When MoMnAs [P-43m] (+0.75% uniaxial strain along [110]) is calculated with r2SCAN+SOC, the calculated band gap is 0.0 eV.
When rhombohedral LaScRu₂O₆ (lanthanum scandium ruthenium oxide) [R3] is calculated with PBEsol+DMFT, the calculated band gap is 0.0 eV.